First-principles data

crystal & space group & functional & V/N [Å³ per atom] \\
\hline
Cs2SeSO5 & P1 & DFT-LDA & 21.1 \\